Calculated properties

an O vacancy with added H and F near the interface of amorphous Al2O3 on amorphous InGaZnO4, 0.6 Å into the amorphous Al2O3 from interface 1 by HISS (remark: one site in one model; a lower structure may be missing; not checked against measurements) => binding energy (positive if bound) relative to a free H atom and a free F atom (charge +2 before and after) 7.97 eV, binding energy (positive if bound) relative to a free H atom and a free F atom (Fermi level at the VBM of amorphous InGaZnO4) 7.97 eV, binding energy (positive if bound) relative to a free H atom and a free F atom (Fermi level at mid-gap of amorphous InGaZnO4) 7.97 eV, binding energy (positive if bound) relative to a free H atom and a free F atom (Fermi level at the CBM of amorphous InGaZnO4) 7.97 eV
O monovacancy with additional H and F near the interface of amorphous InGaZnO4 capped with amorphous SiO2 (model 2), at a depth of 0.5 Å in amorphous InGaZnO4 from interface 2 by hybrid DFT (HSE06) (remark: one site in one model; the defect moves or rebonds away from this site; a lower structure may be missing; not checked against measurements) => binding energy (positive if bound) relative to a free H atom and a free F atom (charge +2 before and after) 7.39 eV, binding energy (positive if bound) relative to a free H atom and a free F atom (Fermi level at the VBM of amorphous InGaZnO4) 7.39 eV, binding energy (positive if bound) relative to a free H atom and a free F atom (Fermi level at mid-gap of amorphous InGaZnO4) 7.39 eV, binding energy (positive if bound) relative to a free H atom and a free F atom (Fermi level at the CBM of amorphous InGaZnO4) 7.39 eV
an O vacancy with added H and F near the interface of amorphous HfO2 on amorphous In3GaZn2O8, 0.1 Å into the amorphous HfO2 from interface 1 by HISS (remark: one site in one model; a lower structure may be missing; not checked against measurements) => binding energy (positive if bound) relative to a free H atom and a free F atom (charge +2 before and after) 7.34 eV, binding energy (positive if bound) relative to a free H atom and a free F atom (Fermi level at the VBM of amorphous In3GaZn2O8) 7.34 eV, binding energy (positive if bound) relative to a free H atom and a free F atom (Fermi level at mid-gap of amorphous In3GaZn2O8) 7.34 eV, binding energy (positive if bound) relative to a free H atom and a free F atom (Fermi level at the CBM of amorphous In3GaZn2O8) 7.34 eV